{"compound": "Al3Ta", "space_group": "I4/mmm, #139", "system": "off-center C on the Ta site, TiAl3 prototype, Pearson symbol tI8", "method": "r²SCAN + defect scattering theory", "remark": "not checked against measurements; only the initial slope, as a whole at.% may add far less; a host atom left its site as it relaxed; spin-orbit coupling would change it; another form has nearly the same energy", "Δρ0,avg/c in the dilute limit [μΩ cm per at.%]": 173, "specific residual resistivity along the a axis (dilute limit) [μΩ cm per at.%]": 185, "dilute-limit defect resistivity per at.% for current along c [μΩ cm per at.%]": 149}
{"compound": "NiAs-type LaI", "system": "structure optimized with r2SCAN", "method": "r²SCAN + spin-orbit coupling", "remark": "the structure isn't fully relaxed; without dispersion, so weakly bound layers or chains may lie too far apart", "ballistic conductance per unit area across the (0001) plane [×10¹⁵ S/m²]": 0.106, "ballistic conductance per unit area across the (10-10) plane [×10¹⁵ S/m²]": 0.250, "ballistic conductance per unit area across the (11-20) plane [×10¹⁵ S/m²]": 0.255, "ballistic conductance per unit area across the (10-11) plane [×10¹⁵ S/m²]": 0.239}